Simulation summary

Crystal & Symmetry & System & Method & Remark & Workfunction [eV] & lab value \\
\hline
CaPd₄Sn₂ intermetallic & I4/mcm & (101) face, 8.7 Å slab & PBEsol & - & 4.17 & - \\
niobium silicide Nb₃Si₂ & P4/mbm & (100) face, 6.7 Å slab & r2SCAN+SOC & - & 4.27 & - \\
yttrium titanium nitride Y₅TiN₆ & C2/m & (010) face, 5.0 Å slab & LDA & - & 2.72 & - \\
copper antimonide Cu₂Sb₃ & R3̄c & (101̄1) face, 8.4 Å slab & PBEsol & - & 4.53 & - \\
TiAl₁₂ intermetallic & Im3̄ & (001) face, 11.4 Å slab & PBEsol & - & 4.22 & - \\
RuCo₃Cu intermetallic & R3m & (112̄0) face, 7.6 Å slab & r2SCAN & - & 4.38 & - \\
Mg2Pd3Zn & P4/mmm & (110) surface, 4.2 Å film & WC & - & 4.14 & - \\
InSb2Se & R3m & sheet, 3 layers & r2SCAN & doubtful & 5.39 & - \\
Pt₂Ag intermetallic & - & thin (112̄0)-oriented layer, approx. thickness: 12 Å, orientation: {110} (parent cubic basis), substitution: Au for outermost Ag & rev-vdW-DF2 & - & 5.50 & - \\
Zr2Ni7 & C2/m & (001) surface, 17.9 Å film & LDA & - & 5.09 & - \\
Y₂IrNi intermetallic & Amm2 & (010) face, 11.6 Å slab & r2SCAN & - & 3.41 & - \\
lanthanum gallium silicide La₃GaSi & P2₁/m & (010) face, 4.9 Å slab & MS1 & - & 2.69 & - \\
Lu2Pt & Pnma & (010) surface, 6.9 Å film & HSE06 & - & 3.33 & - \\
LaRuZn intermetallic & P6̄2m & (101̄0) face, 12.0 Å slab & PBEsol & - & 2.91 & - \\
Ni₂InGa₂ intermetallic & P3̄m1 & (0001) face, 9.7 Å slab & mBEEF & - & 4.71 & - \\
Au₄Sn₂Bi₃ intermetallic & C2/m & (110) face, 7.9 Å slab & r2SCAN+SOC & - & 4.33 & - \\
hafnium oxide Hf₄O & - & thin (010)-oriented layer, thickness ~14 Å, Sn replacing the outermost Hf atoms & rev-vdW-DF2 & - & 4.41 & - \\
hcp Sn & P63/mmc & (10-11) surface, 10.2 Å film & HSE03+SOC & - & 4.19 & Sn (β, tetragonal, I41/amd): work function 4.38 eV (photoelectric) \\
MoCo₃Al₂ intermetallic & P4/mmm & (101) face, 13.1 Å slab & LDA & - & 4.39 & - \\
RhPdZnGa & F-43m & (110) surface, 17.0 Å film & vdW-DF3-opt1 & - & 5.08 & - \\
AgCuAu₂Sn₂ intermetallic & Immm & (001) face, 6.8 Å slab & LDA & doubtful & 4.66 & - \\
Sr₂Pt₂InSn₃ intermetallic & Cm & (010) face, 4.4 Å slab & r2SCAN & - & 3.83 & - \\
Ta3NbMn2 & P4/mmm & (101) surface, 11.7 Å film & r2SCAN & - & 4.02 & - \\
Sc5Au4In & P4/mmm & (101) surface, 13.2 Å film & HSE06 & - & 3.65 & - \\